Within r2SCAN meta-GGA, VWC$_2$ (vanadium tungsten carbide) (space group Pmm2, #25) ((001) in-plane biaxial strain of -4.5%, no out-of-plane cell relaxation) is found to have a mean distance to the nearest neighbour of 2.077 Å, a shortest distance from W to its first shell of neighbours of 2.116 Å and a longest distance from W to its first shell of neighbours of 2.129 Å.
CsNaF$_2$ (cesium sodium fluoride) (space group R$\bar{3}$m, #166) was studied in revPBE (remark: doubtful), where its hole mass (harmonic mean over directions) equals 2.671 m_e.
Within SevenNet-l3i5 (machine-learned potential), Sn$_3$N$_4$ (tin nitride) (space group P31c, #159) is found to have a volume of 18 Å³/atom.
ordered In₀.₂₅Ga₀.₂₅Al₀.₅N (space group P4̄2m, no. 111) (shear strain of +2.25% between the [110] and [001] directions) was studied in DFT (PBEsol) (remark: without LO-TO splitting), where its highest zone-center phonon equals 668 cm-1.
Within PBE0@PBE, Cs2LuAgI6 (space group Fm-3m) is found to have a calculated smallest direct gap of 4.027 eV.
Within PET-OMAD-S (machine-learned potential), CdHgZn$_2$Se$_4$ (cadmium mercury zinc selenide) (space group P3m1, #156) (ordered P3m1 structure with 40% unlike-atom pairs) is found to have an energy relative to the P3m1 order with 20% unlike pairs of -0.800 meV/atom.
GeSi$_{11}$ (space group Cm, #8) (ε$_{biax}$ = +3.6% in the (001) plane) was studied in Tersoff (force field), where its volume equals 21 Å³/atom.
In2AlPSb2 (space group I-4m2) was studied in HSE06@PBE, where its calculated smallest direct gap equals 0.820 eV.
Within r2SCANh, zincochromite (ZnCr$_2$O$_4$) (ε$_{biax}$ = +1.2% in the (001) plane) (remark: not the ground state) is found to have a calculated band gap of 3.6 eV.
Within WC, GeSb$_2$Se$_2$Te$_2$ (space group I$\bar{4}$m2, #119) is found to have a volume of 29 Å³/atom.
Th2Co17 (space group R-3m) was studied in r2SCAN meta-GGA (remark: doubtful: it includes the strain energy of another functional's geometry), where its formation energy equals -0.1 eV/atom.
Within DFT (PBE), TaNbCSi (space group R3m, #160) is found to have a formation energy of -0.4 eV/atom.